First-principles data

Fe on Ga's site next to interstitial Be in wurtzite GaN [P63mc] (charge +2, spin 5/2, about Cs symmetry, nucleus: Ga with 4 N at 1.94 to 1.96 Å, 3.19 Å from the atom with the most spin, mean of 2 alike) was studied in DD-PBE0 on HSE06 geometries, where its C_Q(⁶⁹Ga) equals 5.65 MHz and its local spin population from Voronoi analysis equals 0.010 electrons.